First-principles data

formula & space group & system & method & remark & result \\
\hline
β-Ga2O3 & C2/m & Bi on Ga's site, on the Ga site with 6 O neighbours at a mean 2.00 Å, net spin 1 μB at charge +1 and 0 μB at charge 0 & DFT-r2SCAN & such values missed their lab check & Franck–Condon relaxation energy in charge state +1 after a vertical transition from charge state 0 0.84 eV; Huang–Rhys factor S for relaxation in charge state +1 from the geometry of charge state 0 18; effective phonon energy ħΩ in charge state +1, along the +1/0 configuration coordinate 39 meV; Franck–Condon relaxation energy in charge state 0 after a vertical transition from charge state +1 0.89 eV; Huang–Rhys factor S for relaxation in charge state 0 from the geometry of charge state +1 19; effective phonon energy ħΩ in charge state 0, along the +1/0 configuration coordinate 39 meV \\
bare Ag(111) & - & ordered monolayer of the phosphonic acid C6H6F9O3P (R-PO(OH)2 → RPO3H* + ½ H2, R = 1H,1H,2H,2H-perfluorohexyl), 2.78 molecules per nm², 1 per cell & rev-vdW-DF2 & - & number of gauche dihedrals in the tail chains 0 per cell; average number of molecule–surface bonds 2 per molecule; average O–Ag bond length (molecule–surface) 2.29 Å \\
amorphous Ga-Zn mixed oxide with a molar Ga-to-Zn ratio of 1:2 & - & O atom (bonded to 1 Ga and 3 Zn; to 1 Ga and 2 Zn without the defect; 2.70 Å from the defect) at interstitial H (charge -1; as a hydroxyl; nearest metals Zn at 2.2 Å, Zn at 2.4 Å, Zn at 2.4 Å, Zn at 2.5 Å and Zn at 2.6 Å) & HSE06 on r2SCAN geometries & such values missed their lab check; a learned potential made the glass; metals trap two of the electrons, and in HSE06 such forms are almost never as stable as charge +1; includes a lasting rearrangement of the glass & ¹⁷O quadrupole coupling constant (C_Q) -3.28 MHz \\
amorphous In-Ga oxide (In:Ga = 1:5) & - & 108 O atoms, defect-free, quenched sample 5 & HSE06 on r2SCAN geometries & such values missed their lab check; a learned potential made the glass & mean absolute C_Q(¹⁷O) (all sites) 5.03 MHz; mean absolute ¹⁷O quadrupolar coupling constant C_Q over the 3 sites coordinated by 2 metal atoms 5.31 MHz; mean absolute ¹⁷O quadrupolar coupling constant C_Q over the 92 sites coordinated by 3 metal atoms 5.31 MHz; mean absolute ¹⁷O quadrupolar coupling constant C_Q over the 13 sites coordinated by 4 metal atoms 3.01 MHz \\
zinc-blende ZnSe & #216 & zinc–selenium divacancy, most stable configuration of each charge state & DFT-HSE06 & not checked against measurements & formation energy change ΔE$_{form}$ at the VBM for defect charge +1 and a -1.5% hydrostatic change in cell volume 38 meV; formation energy change ΔE$_{form}$ at the VBM for defect charge +1 and a +1.5% hydrostatic change in cell volume -59 meV; formation energy shift for q = +1 at E$_{F}$ = E$_{V}$ under +2% in-plane biaxial strain on (001), energetically preferred orientation -38 meV; ΔE$_{form}$ (-1% strain, uniaxial stress ∥ [110], q = +1, E$_{F}$ at VBM, most stable orientation) 32 meV; ΔE$_{form}$ (+1% strain, uniaxial stress ∥ [110], q = +1, E$_{F}$ at VBM, most stable orientation) -17 meV \\
B$_{2}$H$_{6}$/In$_{0.5}$Ga$_{0.5}$As(110), clean surface & - & molecular adsorbate, areal density 0.69 nm⁻² & rev-vdW-DF2//r2SCAN+rVV10 & the same calculation in r2SCAN+rVV10 missed its lab check; the alloy is an ordered stand-in & energy of adsorption, negative when adsorption is favorable -0.28 eV \\
monoclinic hafnium dioxide & - & substitutional tin on the hafnium site neighboring substitutional magnesium on the hafnium site, most stable configuration of each charge state & DFT-HSE06 & the pair may not be bound; its two charges lie on unlike sites or axes; not checked against measurements & ε(4-/2-) − E$_{v}$ 4.80 eV; shift per unit pressure of the (-2/-4) defect level measured from the valence band edge, E$_{T}$ − E$_{V}$ 50 meV/GPa; rate of change with pressure of E$_{C}$ − E$_{T}$ for the (-2/-4) level -49 meV/GPa \\
wet-etch step in which aqueous F⁻ breaks the W-N bond of WO$_{2}$(OH)-NHWO$_{2}$OH (a surface cluster model of surface-oxidized tungsten nitride) & - & 3 additional explicit H₂O, etchant at 1 mol L⁻¹, path starting with binding of the new group at the metal center & ωB97M-V/SMD//B3LYP-D4 & this method missed its lab check; the metal has fewer neighbors than in many solids, so may react far more easily than its film; the metal may hold too few waters; ωB97M-V's barriers on metals are below measured ones; forms with a further bridge, which can be much lower, were left out & Gibbs energy of activation at 25 °C taken as the largest increase from the reactants or any preceding minimum 34.0 kJ/mol; common logarithm of the transition-state theory (TST) rate per bond per second in 1 molar etchant at 25 °C 6.8 \\
wolfram & #223 & vacancy-assisted rhenium migration, replacing tungsten, with a tungsten-site vacancy as its partner & DFT-r2SCAN & this method missed its lab check on differences between solutes & E$_{a}$ for diffusion, equilibrium c$_{v}$ 6.91 eV; activation energy of diffusion at a fixed vacancy concentration 3.15 eV \\
ordered AlSb$_{0.125}$As$_{0.875}$ & #216 & substitutional gold on the aluminum site, ordered alloy, 16e Wyckoff site, mixed As3Sb1 coordination shell, average bond length 2.49 Å & r2SCAN with HSE06 band edges & such peaks were too low in GaN & peak photon energy emitted if electron capture by the 0 charge state is radiative 0.83 eV \\
Ca/Si co-doped rocksalt Al$_{0.75}$Sc$_{0.25}$N with 4.17% Ca and 4.17% Si on the cation sites & - & zero external stress, random alloy modelled by one Al$_{32}$Sc$_{12}$Si$_{2}$Ca$_{2}$N$_{48}$ SQS & r2SCAN+rVV10 & - & volume per cation 18.52 Å3 \\
single Cl-for-O substitution in an amorphous oxide with cation composition In:Ga:Zn = 4:1:1 & - & site: O, original coordination: 4 In (2.12, 2.15, 2.17, 2.20 Å) & HSE06 (relaxed in HSE06) & a learned potential made the glass; not checked against measurements; one site in one model; includes a lasting rearrangement of the glass & O vacancy filling energy relative to ½Cl$_{2}$ (q = 0 empty, q = +1 filled, E$_{F}$ at the CBM, negative if exothermic) -1.91 eV; O vacancy filling energy relative to ½Cl$_{2}$ (q = +2 empty, q = +1 filled, E$_{F}$ at the CBM, negative if exothermic) -0.80 eV \\